DFT results

| Compound | Space group | Method | Remark | Energy of mixing ΔE_mix (reference states: TiS₂ and HfS₂, both in space group Fd-3m) [meV atom⁻¹] |
|---|---|---|---|---|
| ordered Hf₀.₂₅Ti₀.₇₅S₂ | R-3m | MACE-MPA-0 (machine-learned potential) | doubtful: the cell and its end members may not have kept one structure | 3.185 |